Crystal & Space group & Case & Theory & Remark & Result \\
\hline
alpha-quartz SiO2 & P3221 & Os on Si's site, net spin 3 μB at charge -1 and 2 μB at charge -2, in a metastable form at charge -1 & r2SCAN & such barriers missed their lab check, and real ones can be far lower & classical capture barrier from the configuration-coordinate curves (electron capture at charge -1) 0.13 eV; Marcus capture barrier (electron capture at charge -1) 0.05 eV; Marcus capture barrier (hole capture at charge -2) 2.49 eV \\
monoclinic hafnium dioxide & P2₁/c & Tc atom occupying a Hf lattice site, M_tot = 2 μ_B at q = +1, M_tot = 3 μ_B at q = 0 & HSE06 & the host also self-traps holes; from an extrapolated curve; such barriers missed their lab check, and real ones can be far lower & classical capture barrier from the configuration-coordinate curves (hole capture at charge 0) 0.10 eV \\
zinc monoxide (ZnO) & - & oxygen divacancy (Va$_{\mathrm{O}}$–Va$_{\mathrm{O}}$), total magnetic moment 1 μB for q = +3 and 0 μB for q = +2 & r2SCAN & one charge is never the lowest (negative U); the pair isn't bound at some charges; one charge would lose its carrier to a band; such barriers missed their lab check, and real ones can be far lower & classical capture barrier from the configuration-coordinate curves (electron capture at charge +3) 0.28 eV; classical capture barrier from the configuration-coordinate curves (hole capture at charge +2) 0.55 eV \\
bixbyite diindium trioxide & Ia$\bar{3}$, cubic & interstitial O (O$_{\mathrm{i}}$), N↑ − N↓ equivalent to 0 μB at q = +2 and 1 μB at q = +1, higher-lying local minimum at q = +2 & r2SCAN & one vibration describes it poorly; one charge would lose its carrier to a band; from an extrapolated curve; such barriers missed their lab check, and real ones can be far lower & classical capture barrier from the configuration-coordinate curves (electron capture at charge +2) 0.19 eV \\
β-Si3N4 & P63/m & N on Si's site, net spin 0 μB at charge +1 and 1 μB at charge 0 & DD-r²SCAN & a lower electronic state was found; the carrier changes its orbital on the way; such barriers missed their lab check, and real ones can be far lower & classical capture barrier from the configuration-coordinate curves (hole capture at charge 0) 0.11 eV \\
monoclinic gallium sesquioxide & - & vacant Ga site (Va$_{\mathrm{Ga}}$), Ga site, CN = 4 (O), d$_{avg}$ = 1.84 Å, M = 3 μB (q = +2), 2 μB (q = +1) & HISS & the same atoms are lower as another defect; the spin is unsure; the host also self-traps holes; such barriers missed their lab check, and real ones can be far lower & classical capture barrier from the configuration-coordinate curves (hole capture at charge +1) 0.05 eV; Marcus capture barrier (hole capture at charge +1) 0.07 eV \\
elemental silicon (Si) & - & Te-vacancy complex (Va$_{\mathrm{Si}}$–Te$_{\mathrm{Si}}$), total magnetic moment 1 μB for q = -1 and 0 μB for q = -2 & DD-r²SCAN & it has rearranged away from the named sites; one vibration describes it poorly; such barriers missed their lab check, and real ones can be far lower & classical capture barrier from the configuration-coordinate curves (electron capture at charge -1) 0.05 eV; Marcus capture barrier (electron capture at charge -1) 0.03 eV \\
HfZrO4 & Pc & Pt on Hf's site, net spin 0 μB at charge -2 and 1 μB at charge -3, in a metastable form at charge -2 & HSE06 & it has rearranged away from the named sites; one charge is never the lowest (negative U); such barriers missed their lab check, and real ones can be far lower & classical capture barrier from the configuration-coordinate curves (electron capture at charge -2) 0.01 eV; Marcus capture barrier (electron capture at charge -2) 0.01 eV \\
zinc blende Si$_{0.5}$Ge$_{0.5}$ & - & Pt incorporated on the Si sublattice (Pt$_{\mathrm{Si}}$), ordered alloy, total magnetic moment 1 μB for q = +1 and 2 μB for q = 0 & HSE06 & the same atoms are lower as another defect; the spin is unsure; from an extrapolated curve; such barriers missed their lab check, and real ones can be far lower & classical capture barrier from the configuration-coordinate curves (electron capture at charge +1) 0.98 eV; classical capture barrier from the configuration-coordinate curves (hole capture at charge 0) 0.16 eV \\
4H-carborundum & P6$_3$mc, hexagonal & Mo incorporated on the Si sublattice (Mo$_{\mathrm{Si}}$), at the k site of Si, total magnetic moment 2 μ_B for q = 0 and 3 μ_B for q = -1 & HISS & the spin is unsure; such barriers missed their lab check, and real ones can be far lower & classical capture barrier from the configuration-coordinate curves (electron capture at charge 0) 0.00 eV; Marcus capture barrier (electron capture at charge 0) 0.00 eV \\
monoclinic zirconium(IV) oxide & P2$_1$/c, monoclinic & Hg incorporated on the Zr sublattice (Hg$_{\mathrm{Zr}}$), N↑ − N↓ equivalent to 0 μB at q = 0 and 1 μB at q = -1, higher-lying local minimum at q = 0 & DD-r²SCAN & a lower electronic state was found; one charge is never the lowest (negative U); the host also self-traps holes; such barriers missed their lab check, and real ones can be far lower & classical capture barrier from the configuration-coordinate curves (hole capture at charge -1) 0.00 eV; Marcus capture barrier (hole capture at charge -1) 0.00 eV \\
monoclinic indium gallium zinc oxide (InGaZnO$_4$) & P2/m, monoclinic & Hg incorporated on the Ga sublattice (Hg$_{\mathrm{Ga}}$), cation-ordered cell, M = 0 μB at charge +1, M = 1 μB at charge 0 & r2SCAN & a lower electronic state was found; one charge would lose its carrier to a band; such barriers missed their lab check, and real ones can be far lower & classical capture barrier from the configuration-coordinate curves (electron capture at charge +1) 0.73 eV; Marcus capture barrier (electron capture at charge +1) 1.39 eV; classical capture barrier from the configuration-coordinate curves (hole capture at charge 0) 0.18 eV; Marcus capture barrier (hole capture at charge 0) 0.17 eV \\